an intermediate of the gas-phase reaction HfCl4 + Si(OH)3(Si(OH)3) → Hf(Si(OH)3)Cl3 + SiCl(OH)3 (singlet, whose only reacting bonds are the old Si-Si and the new Si-Cl, off the path; second reactant: a molecular model of an oxygen vacancy, which is an Si-Si bond; surface modeled: silica) was studied in ωB97X-D3(BJ), where its Hf-Cl distance (bond that the reaction breaks) equals 4.85 Å, its Hf-Cl Mayer bond order (bond that the reaction breaks) equals 0.00, its Si-Si distance (bond that the reaction breaks) equals 2.30 Å, its Si-Si Mayer bond order (bond that the reaction breaks) equals 0.91, its Hf-Si distance (bond that the reaction forms) equals 3.51 Å and its Hf-Si Mayer bond order (bond that the reaction forms) equals 0.00.